At the optB88-vdW//rev-vdW-DF2 level, the reaction MoO2(acac)2* → MoO2(CH3C(O)CC(CH3)O)(acac)* + H* on Mo(110) precovered with 3.4 C2H5 per nm² (1.75 nm² cell, acac: acetylacetonate) (remark: the same calculation in rev-vdW-DF2 missed its lab check on clean surfaces' barriers) shows an activation barrier relative to the adsorbed reactant of 0.83 eV, a TS energy vs. gas-phase reactant of -4.35 eV and a TS energy shift, covered minus clean surface, gas-referenced of 0.92 eV.

According to r²SCAN+rVV10//rev-vdW-DF2, the reaction Cu(hfac)(cod)* → Cu(cyclo[CH2CH2CHCHCH2CHCHCH])(hfac)* + H* on Al-terminated θ-CuAl2(001) precovered with 1.6 hfac per nm² (1.83 nm² cell, cod: 1,5-cyclooctadiene, hfac: hexafluoroacetylacetonate) (remark: the same calculation in rev-vdW-DF2 missed its lab check on clean surfaces' barriers; the surface itself rearranges; the layer rearranges into a higher form than its reference, and a lower one may exist; an adsorbed state may be short-lived; it may split as it lands; the barrier may be far too high, as the path may not begin at the reactant's lowest pose; the barrier may be too low, as DFT didn't follow the whole path) has an activation barrier relative to the adsorbed reactant of 2.11 eV.